First-principles data

a PtSSe (S-Pt-Se from the bottom) on PtSe2 bilayer sliding from AbC AcB to AbC BaC stacking (stacking order: bottom → top, anions: uppercase, in-plane lattices: strained to match) was studied in rev-vdW-DF2 (remark: not checked against measurements), where its lattice parameter a equals 3.669 Å, its Δ(V_vac,top − V_vac,bottom) equals -182.1 mV and its switchable 2D polarization (half the absolute change in out-of-plane dipole moment per unit area) equals 0.806 pC/m. an antiparallel vdW heterojunction of 1L CdCl2 on 1L ZrSe2 during interlayer slip from AbC-AcB to AbC-BaC (stacking order: bottom → top, anions: uppercase, in-plane lattices: strained to match) was studied in optB86b-vdW (remark: not checked against measurements), where its lattice parameter a equals 3.782 Å, its Δ(V_vac,top − V_vac,bottom) equals -35.1 mV and its switchable 2D polarization (half the absolute change in out-of-plane dipole moment per unit area) equals 0.155 pC/m. Within optB86b-vdW, the PtSSe/SnS2 heterobilayer (PtSSe on top, ordered S-Pt-Se from the bottom) under interlayer sliding from AbC AbC to AbC BcA stacking (stacking order: bottom → top, anions: uppercase, in-plane lattices: strained to match) (remark: not checked against measurements) is found to have a lattice parameter a of 3.646 Å, a Δ(V_vac,top − V_vac,bottom) of 108.7 mV and a switchable 2D polarization (half the absolute change in out-of-plane dipole moment per unit area) of 0.481 pC/m. an antiparallel bilayer of GaSe-type AlS on GaS sliding from AbbA BaaB to AbbA CbbC stacking (stacking order: bottom → top, anions: uppercase, in-plane lattices: strained to match) was studied in optB86b-vdW (remark: not checked against measurements), where its lattice parameter a equals 3.577 Å, its Δ(V_vac,top − V_vac,bottom) equals 25.1 mV, its switchable 2D polarization (half the absolute change in out-of-plane dipole moment per unit area) equals 0.111 pC/m and its peak interlayer shear stress (out of AbbA BaaB stacking) equals 274 MPa. Within optB86b-vdW, a bilayer of α-In2Se3-type Al2Se3 (fourfold side down) on α-In2Se3-type Al2Se3 (fourfold side up) sliding from AcBbA BaAcB to AcBbA CbBaC stacking (stacking sequence read from the bottom up, capital letters denote anions) (remark: not checked against measurements) is found to have a fixed lattice constant (a = a_monolayer) of 3.761 Å. Within r²SCAN, 1L AgScP2Se6 (CuInP2S6 prototype) (P up, relaxed from a polar starting geometry) (remark: not checked against measurements; it has no polar well) is found to have a lattice parameter a of 6.499 Å, a height difference h between the uppermost and lowermost atomic planes of 3.51 Å and a ΔV (vacuum above minus vacuum below) of 0.000 V. a bilayer of SnSSe (S-Sn-Se from the bottom) on SnSSe (Se-Sn-S from the bottom) sliding from AcB CbA to AcB AcB stacking (sites lettered from the bottom, anions in capitals) was studied in rev-vdW-DF2 (remark: not checked against measurements), where its fixed lattice constant (a = a_monolayer) equals 3.758 Å. Within r²SCAN+rVV10, a bilayer of α-In2Se3-type Ga2Te3 (fourfold side down) sliding from AbBcA BaAcB to AbBcA CbBaC stacking (stacking sequence read from the bottom up, capital letters denote anions) (remark: a layer's own planes slip at some shifts, so it may keep its form only by symmetry) is found to have a fixed lattice constant (a = a_monolayer) of 4.093 Å.